## SnMgP [R-3m, rhombohedral]
r2SCAN results
enthalpy of formation: -0.38 eV per atom

## half-Heusler PdTiGe, V_Pd⁰ center, supercell size: 48 atoms
LAK results
calculated largest spacing between adjacent energy levels near the Fermi level: 0.386 eV
calculated occupied-unoccupied gap: 0.386 eV

## Ga3Rh4Hf [P4/mmm, tetragonal], Rh_Ga⁰ center (site 1 of 3), 32-atom supercell, referenced to the pure elements
r2SCAN results
energy of formation: 2.09 eV

## Ni4Co(1 0 1) [I4/m, tetragonal], slab thickness = 8.8 Å
PBEsol results
work function Φ: 4.65 eV

## LaY2ScP4 [P2/m], neutral Sc interstitial, 32-atom cell
r2SCAN+SOC results
average DOS within approximately ±0.4 eV of the Fermi level: 0.246 states/eV per atom

## Hf3Sn2S3Se7 [P3m1], Sb substituting for S (site 2 of 3), 1 in 9
r2SCAN+D3(BJ) results
calculated occupied-unoccupied gap: 0.000 eV

## Ga3Fe2 [P-3m1, trigonal]
MACE-MPA-0 (machine-learned potential) results
remark: without LO-TO splitting
ω_max(Γ): 278 cm⁻¹

## Rb6HgS4 [P63mc], P substituting for S (8-fold site), 1 in 16
HSE06 results
calculated occupied-unoccupied gap: 1.238 eV
total spin moment m_s of the cell: 1 Bohr magnetons
highest spin moment of any atom: 0.500 Bohr magnetons